First-principles data

At the ωB97X-D3(BJ) level, the transition state of the gas-phase protolysis RhCl3 + PH3 → Rh(PH2)Cl2 + HCl (singlet path) shows a Rh···Cl separation in the bond undergoing cleavage of 2.43 angstrom, a Mayer bond order of the breaking Rh–Cl bond of 0.56, a H···P separation in the bond undergoing cleavage of 1.75 angstrom, a Mayer bond order of the breaking H–P bond of 0.41, a r_Rh–P (forming bond) of 2.21 angstrom and a MBO of the forming Rh–P bond of 1.10.